Q: What does RS-DDH give for GeS2 (I-42d) (-3% uniaxial strain along [001])?
A: The calculated smallest direct gap is 4.210 eV.

Q: What does DFT-r2SCAN give for rhombohedral OsTlBr6 (R-3m) (uniaxial strain ∥ [11-20]: +1.5%, transverse dimensions constant)?
A: The net magnetic moment is 0.00 μB/atom.

Experiment gives I (Cmce) at ambient pressure a band gap of 1.3 eV.
Task: estimate the HSE06+D3(BJ) result for tetragonal iodine (I4/mmm) (6 GPa).
Answer: calculated band gap 0.00 eV

Q: What does PET-OMAD-S (machine-learned potential) give for Ag2Al2SeS3 (C2/m)?
A: The formation energy is -0.59 eV/atom.